Simulation summary

| compound | space group | system | measured | functional | result |
|---|---|---|---|---|---|
| MgAuAl2 | Cmcm | wavelength: 250, thickness: 10 | - | PBEsol, from the optical spectrum | ħω_p (Drude) 6.00 eV |
| CsYO2 | P6_3/mmc | - | - | r²SCAN | calculated density 5.71 g/cm³; energy relative to competing phases -40 meV/atom; cohesion energy 5.51 eV atom⁻¹ |
| B2 LaMg | Pm-3m | - | - | r²SCAN | net spin moment 0.00 μB/atom |
| Sr2Rh4IrB4 | Fmmm | - | - | r²SCAN | formation energy from the elements -0.65 eV atom⁻¹ |
| CuTe | P6_3/mmc | - | CuTe (Pmmn): cohesive energy = 578 kJ/mol (heats of formation); CuTe (vulcanite, Pmmn): density = 7.1 g/cm³ (calculated from X-ray cell) | r2SCAN+rVV10 | calculated density 7.86 g/cm³; cohesion energy 3.31 eV atom⁻¹; electronic density of states at the Fermi level N(E_F) 0.472 per eV per atom |
| Li2MgBi2 | P-3m1 | - | - | r2SCAN+rVV10 | energy width of the hyperbolic regime 0.00 eV; C*_ab 6; lightness in CIE L*a*b* colour space 74; a* (+ red, − green) 0.00; b* 6; smallest principal plasma frequency ħω_p 4.07 eV |
| YZrNbN3 | R3m | - | - | r2SCAN+rVV10 | calculated density 7.13 g/cm³; cohesion energy 6.96 eV atom⁻¹; electronic density of states at the Fermi level N(E_F) 0.252 per eV per atom |
| KZnH3 | R3m | - | - | r²SCAN | energy relative to competing phases 98 meV/atom |
| TlLuS2 | R-3m | - | - | r2SCAN, of the electrons alone | birefringence 0.138; real part of the refractive index 2.615 |
| W7ReAlSi3 | C2 | - | - | r²SCAN | 58.4 nm reflectivity calculated with time-dependent DFT 50.6 %; 30.4 nm reflectivity calculated with time-dependent DFT 0.35 %; TD-DFT optical penetration depth δ_p at λ = 58.4 nm 7.0 nm; TD-DFT optical penetration depth δ_p at λ = 30.4 nm 21.5 nm |
| MoNiSi | Cmcm | - | - | r²SCAN | average 700–1350 nm optical absorption per particle volume for a small spherical nanoparticle in water 3.6 μm² per μm³; average 400–700 nm optical absorption per particle volume for a small spherical nanoparticle in water 12.2 μm² per μm³ |
| Mg2Pd5CdBi2 | R3m | - | - | r²SCAN | volume 18.0 Å^3/atom |